formula, space group, case, functional, remark, result
Zn replacing Hf near the interface of an amorphous HfO₂ layer on amorphous InGa₃Zn₂O₈, -, "within a-HfO₂, 1.0 Å beyond interface 1, first shell of 5 O", r2SCAN, one site in one model; a metastable level in HSE06; the glass itself may hold the carrier; involves a charge at which the stack's own anions bond to each other; the same calculation in HSE06 missed its lab check, 0/-1 CTL referenced to the VBM of amorphous InGa₃Zn₂O₈ 1.40 eV
amorphous In-Ga-Zn oxide (In:Ga:Zn = 1:3:2), -, "O atom (bonded to 1 In, 1 Ga and 2 Zn; 3.81 Å from the defect) at interstitial H (charge +1; as a hydroxyl; nearest metals Ga at 2.4 Å, Ga at 2.5 Å, Ga at 2.5 Å, Zn at 2.6 Å and In at 3.1 Å)", r2SCAN, "not checked against measurements; a learned potential made the glass; without the cell's charged background, about 0.2 eV higher per unit of positive charge; with the core hole its sign may differ", "initial-state ΔBE(O 1s) vs. the O mean in the defect-free film 0.23 eV; O 1s BE shift (initial state only, same atom, defective minus pristine) 0.30 eV"
Mo2C, Pbcn, "Mg migration by the vacancy mechanism, on Mo's site, paired with a vacancy of Mo, axes a < c < b", PBEsol on r²SCAN geometries, the same calculation in r2SCAN missed its lab check, activation energy for diffusion with a frozen-in vacancy concentration 2.75 eV
otherwise hydrogen-terminated diamond(111), -, "reaction SiH2(g) → SiH2* (addition to dangling bonds; the Si atom bridges the two sites) at two neighbouring top atoms (bare C and bare C), 0.88 nm² simulation cell", ωB97M-V//r²SCAN+rVV10, not checked against measurements; a structure isn't fully relaxed; its electronic state is in doubt; one of the step's bonds has already formed, adsorption energy of the reactant before it reacts (negative values mean binding) -2.71 eV
RuCp2 adsorbed on Al-terminated RuAl(100) precovered with 6.2 CH3 per nm², -, periodic surface cell of 1.61 square nanometres, optB88-vdW//rev-vdW-DF2, the same calculation in rev-vdW-DF2 missed its lab check on clean surfaces, adsorption energy E_ads (negative = bound) -0.82 eV; adsorption energy difference from the bare surface (positive if weaker) -0.19 eV
rutile magnesium fluoride, -, Pb(Mg), r²SCAN with HSE06 band edges, "spin-orbit coupling matters here, and is left out; the host's gap may be too narrow", trap level E_t − E_v (1+/0) 2.91 eV; trap depth E_c − E_t (1+/0) 6.56 eV; trap level E_t − E_v (0/1-) 9.12 eV; trap depth E_c − E_t (0/1-) 0.35 eV
amorphous In-Ga-Zn oxide (In:Ga:Zn = 1:1:2), -, "O atom (bonded to 1 In, 1 Ga and 2 Zn; 2.76 Å from the defect) at interstitial H (charge -1; as H on metal; nearest metals Zn at 1.6 Å, In at 1.9 Å, Ga at 2.5 Å, Ga at 3.0 Å and Ga at 3.4 Å)", LAK on r²SCAN geometries, such values missed their lab check; a learned potential made the glass; usually not the lowest form at this charge; includes a lasting rearrangement of the glass, C_Q(¹⁷O) -2.20 MHz
reaction Hf(CH3O)(MeCp)2(NH2)* → Hf(CH3OH)(MeCp)2(NH)* on Hf/N-terminated HfN(100), -, -, harmonic transition-state theory on rev-vdW-DF2, "this method missed its lab check on barriers; a pose with a barely broken bond is lower; the barrier may be far too high, as the path may not begin at the reactant's lowest pose", lg(k_rev/s⁻¹) at 300 °C 6.0
non-crystalline In–Ga–Zn oxide with [In]:[Ga]:[Zn] = 1:4:1, -, "Ga atom (bonded to 4 O; 2.41 Å from the defect) at interstitial H (charge -1; as a hydroxyl; nearest metals Ga at 2.4 Å, In at 2.4 Å, Ga at 2.5 Å, Zn at 2.6 Å and Ga at 2.7 Å)", HSE06 on r²SCAN geometries, "such values missed their lab check; a learned potential made the glass; metals trap two of the electrons, and in HSE06 such forms are almost never as stable as charge +1", ⁷¹Ga NMR quadrupolar coupling parameter C_Q -17.1 MHz
Ru, P63/mmc, "ordered alloy with S on 1 of 16 Ru sites, neutral Ru15S cell of symmetry Pm, in tension along [0001], other stresses relaxed", r2SCAN, "the cell distorts with no load, and only one orientation of that was followed", volume change at 10% tensile strain 5.3 %; volume change at 12.5% tensile strain 5.5 %
wurtzite GaN, P63mc, "As on N's site next to Fe on Ga's site, charge +1, spin 2, about C3v symmetry, nucleus: Ga with 3 N at 1.92 to 1.93 Å and 1 As at 2.32 Å, 3.83 Å from the atom with the most spin, mean of 3 alike", HSE06, may be spin-contaminated; the isotropic part lacks core polarization, ⁶⁹Ga A-tensor eigenvalue of least magnitude 7.34 MHz; ⁶⁹Ga principal hyperfine coupling constant (second largest in magnitude) 7.53 MHz; largest-magnitude principal value of the ⁶⁹Ga hyperfine tensor 9.81 MHz
"bare α-quartz SiO2(0001), closed by siloxane bridges", -, "reaction GaMe3 → GaMe2* + Me* (dissociative adsorption), 1.44 nm² cell", HSE06-D3(BJ)//r²SCAN+rVV10 with a ωB97M-V cluster correction, not checked against measurements, ΔE_ads of the pre-reaction complex (negative when bound) -0.58 eV